Simulation summary

Task: estimate the r2SCAN+rVV10 result for the reaction Hf* + 4 Cl* + DME(g) → Hf vacancy + HfCl4(DME)(g) (DME = 1,2-dimethoxyethane) at a top Hf atom (originally bonded to 4 O and 3 Cl) on surface-chlorinated monoclinic HfO₂(1̄11) (Cl coverage: 9.2 atoms/nm²) (1.31 nm² cell) (remark: not checked against measurements; includes the strain of a crowded layer; may include a rearrangement of the surface).
Answer: ΔE_overall per atom removed 0.12 eV

Q: What does ωB97M-V//ωB97X-D3(BJ) give for the gas-phase dissociation S2 → S + S (parent molecule: disulfur) (remark: not checked against measurements)?
A: The bond strength (BDE, 0 K) is 4.49 eV.

Q: What does optB88-vdW//r2SCAN+rVV10 give for the reaction C4H4N* + H2 → pyrrole + H* at a full inhibitor layer of pyrrole (bound by pyrrole → C4H4N* + ½ H2; 4.0 per nm²) on bare Cu(111) (1.48 nm² cell) (remark: r2SCAN+rVV10 missed its lab check on layers' densities and losses)?
A: The activation energy E_a referenced to the adsorbed state is 0.96 eV, the ΔE‡ relative to the separated reactants is 0.86 eV, the energy change of reaction from isolated reactants to adsorbed products is -0.60 eV, the ΔE_r for non-interacting reactants going to non-interacting products is 0.34 eV, the ΔE, separated reactants → separated products, annealed surface is 0.20 eV and the desorption energy of the gaseous by-product is 0.95 eV.

Q: What does HSE06-D3(BJ)//r2SCAN+rVV10 give for the etch step (*O)2Si(CH3)2 + H2O(g) → (*O)2Si(CH3)(OH) + CH4(g) (H2O replacing CH3) on a-SiO₂ with 4.1 Si-CH₃ groups/nm² (at the Si that starts bonded to O at 1.64, O at 1.65, C at 1.84 and C at 1.85 Å, whose 1.85 Å bond breaks, 1.45 nm² cell) (remark: not checked against measurements; may include the release of crowding strain; one patch of a glass that a learned potential made; one site of one small amorphous model)?
A: The ΣE(isolated products) − ΣE(isolated reactants) is -1.11 eV and the ΔE (separated reactants → adsorbed products) is -1.40 eV.

Q: What does r2SCAN-D4//ωB97X-D3(BJ) give for the homogeneous gas-phase silylation step MoF₆ + SiH₄ → Mo(SiH₃)F₅ + HF (remark: not checked against measurements)?
A: The reaction enthalpy ΔH_r (298 K) is 115.3 kJ mol⁻¹.

Task: estimate the HSE06 result for O on N's site next to a vacancy of N in β-Si3N4 (P63/m) (charge -1, spin 1/2, on the N site with 3 Si at a mean 1.73 Å and the N site with 3 Si at a mean 1.74 Å, about Cs symmetry, nucleus: N with 3 Si at 1.72 to 1.74 Å, 3.77 Å from the atom with the most spin, mean of 2 alike).
Answer: p contribution to the site's PAW-sphere spin magnetisation 0.006 electrons

Q: What does r2SCAN with semicore states give for an O atom (bonded to 3 In and 1 Ga at 1.93 to 2.25 Å) in amorphous indium-gallium oxide (1:1 In:Ga) (defect-free, quenched sample 3) (remark: such values missed their lab check; a learned potential made the glass)?
A: The oxygen-17 quadrupolar coupling C_Q is 2.56 MHz.

Q: What does B2GP-PLYP-D3(BJ)//ωB97X-D3(BJ) give for the gas-phase dissociative ionization e⁻ + SiBr(OMe) → Si(OMe)⁺ + Br + 2 e⁻ (remark: not checked against measurements)?
A: The thermochemical threshold E_th(0 K) is 10.06 eV.